First-principles data

* lanthanum silver telluride La₅AgTe₄ (C2/m): r2SCAN crystal density 6.46 g/cm^3, formation energy ΔEcp relative to the most competing phases 24 meV/atom, cohesive energy per atom 4.66 eV per atom, electronic density of states at the Fermi level N(EF) 0.73 per eV per atom
* MoSi2-type Ti₂Zn: r²SCAN+rVV10 ΔHf -0.18 eV per atom
* ScGeSe (P4/nmm): r2SCAN average volume per atom 19.6 Å³/atom
* Bi3 Se3 Te1 (P2₁/m): r²SCAN+rVV10 Wulff shape elongation 1.14, flatness of the equilibrium crystal shape 2.138, percentage of total facet area from the dominant form in the equilibrium morphology 41 %, area-weighted mean surface energy from the Wulff construction 0.21 J/m2, formation energy of a 5-nanometer particle -0.205 eV per atom, particle sphericity from the Wulff construction 0.81
* orthorhombic perovskite SrRuO₃: r2SCAN ΔHf -2.05 eV per atom
* scandium zirconium nitride Sc₂Zr₃N₄ (C2/m): r²SCAN+rVV10 crystal density 5.91 g/cm^3, formation energy ΔEcp relative to the most competing phases 58 meV/atom, cohesive energy per atom 6.96 eV per atom, electronic density of states at the Fermi level N(EF) 0.36 per eV per atom
* aluminum fluoride AlF₃ (C2/m), (001) slab: r2SCAN IP 11.11 eV
* zirconium nickel antimonide ZrNiSb (Pnma): r2SCAN modulus of elasticity in shear 59 GPa, tensile modulus 156 GPa
* B2 In1 O6 Y1 (R3̄): r2SCAN modulus of elasticity in shear 67 GPa, tensile modulus 176 GPa
* silver cadmium tin selenide Ag₄Cd₃Sn₂Se₉ (P1): r²SCAN+rVV10 lowest antisite pair formation energy -0.21 eV
* Bi2 O2 Te1 (I4/mmm): HSE06 net magnetization 0.00 μ_B/atom
* yttrium zinc nitride Y₄ZnN₃ (P6₃/mmc): r2SCAN computed VBM–CBM gap 0.00 eV
* Ba1 O8 P2 Si1 (C2/m): DD-r²SCANH with spin-orbit coupling DD-r2SCANH minimum direct gap minus fundamental gap 0.08 eV
* As2 Fe1 K1 O7 (P1̄): r²SCAN+rVV10 net magnetization 0.00 μ_B/atom
* hafnium zirconium nitride HfZr₃N₂ (P3̄m1): r²SCAN+rVV10 crystal density 8.30 g/cm^3, formation energy ΔEcp relative to the most competing phases 31 meV/atom, cohesive energy per atom 7.10 eV per atom, electronic density of states at the Fermi level N(EF) 0.66 per eV per atom
* Sr3Al2O6 (R-3), (0001) surface: r2SCAN specific surface energy 1.12 J/m2
* PbVO(P2O7) (P212121): r²SCAN+U ΔHf -2.38 eV per atom
* NbIr₅ intermetallic (Cmmm): r2SCAN net magnetization 0.00 μ_B/atom
* Co₈Ni₃ intermetallic (C2/m), nitrogen interstitial defect (Nᵢ): r2SCAN binding energy of an extra nitrogen atom to the host lattice -0.87 eV, lattice volume expansion due to a single nitrogen interstitial 7.1 Å³, net cell magnetic moment change ΔM for one added N atom -0.66 μ_B
* silver phosphide Ag₃P₁₁ (Cm): r2SCAN K0 59 GPa
* silver titanium oxide Ag₂TiO₃ (C2/c): r2SCAN crystal density 6.48 g/cm^3, formation energy ΔEcp relative to the most competing phases 9 meV/atom, cohesive energy per atom 4.88 eV per atom
* thallium praseodymium sulfide TlPrS₂ (R3̄m): a search for surface states (r²SCAN+rVV10) (remark: 4f levels left out) computed intrusion of empty surface bands into the bulk gap 0.00 eV, computed energy by which filled surface states extend into the bandgap 0.00 eV, computed total extent of surface states into the band gap 0.00 eV
* Mn₅Co₃ intermetallic (Cmmm): r2SCAN ΔHf -0.16 eV per atom
* ScRh3As (I4mm): r2SCAN average volume per atom 16.4 Å³/atom